Compound & Space group & Case & Functional & Result \\
\hline
FeCuSe$_2$ & P-42m & - & r2SCAN & largest atomic moment 3.38 μB; magnetisation 0.00 T; lead of parallel spins over the best other order -418 meV per magnetic atom \\
GaCo$_3$ & Fm-3m & - & r2SCAN & energy of formation -0.1 eV per atom \\
In$_2$CuPSe$_2$ & I-4m2 & - & HSE06 & calculated least direct gap 0.82 eV \\
V3B2 & P4/mbm & (111) surface & r2SCAN & work function 4.6 eV \\
In$_2$Si$_2$O$_7$ & C2/m & interstitial hydrogen atom ($\mathrm{H_{i}}$) & r²SCAN, against HSE06's band edges & defect's donor level, below the conduction-band bottom 0.34 eV; defect's deepest level, from the nearer band edge 0.34 eV; formation energy of interstitial H⁺ at the valence-band top, from H2 gas -2.17 eV \\
BiNiO(AsO4) & P-1 & - & r²SCAN+U+rVV10 & bulk modulus 82 GPa \\
Sc$_8$C$_2$N$_3$(001) slab & C2/m & - & r2SCAN & surface energy 1.8 J/m² \\
NbHf$_4$N$_4$(001) slab & I4/m & - & RPBE & adsorption energy of N by RPBE -2.79 eV \\
Au7Hg & Fm-3m & - & r²SCAN+rVV10 & bulk modulus 154 GPa \\
Ir$_2$Mn & I4/mmm & - & r2SCAN & density 17.60 g/cm³; energy above competing phases 49 meV/atom; cohesive energy 6.10 eV/atom; states at Fermi level 0.68 per eV per atom \\
GaCuHf(0001) slab & P6$_3$/mmc & - & r2SCAN & surface energy 1.9 J/m² \\
Sn$_3$KAs$_3$(001) slab & Pnma & - & r2SCAN & ionization potential 3.6 eV \\
InCu$_2$Sr$_2$ & Immm & - & r²SCAN+rVV10 & volume 25 Å³ per atom \\
ZnCN$_2$ & I-42d & - & r²SCAN+rVV10 & depth of the self-trapped hole's level 0.92 eV; hole self-trapping energy 0.06 eV \\
InCuTeS & I2$_1$2$_1$2$_1$ & - & HSE06 with spin-orbit coupling where it matters, averaged at 300 K, over all directions & mean hole mass in HSE06 0.39 mₑ \\
RuY$_3$(010) slab & Pnma & slab: large & r2SCAN & adsorption energy of H2O by r2SCAN -0.95 eV; adsorption energy of NH3 by r2SCAN -0.92 eV; adsorption energy of H2O less that of NH3 by r2SCAN -0.025 eV \\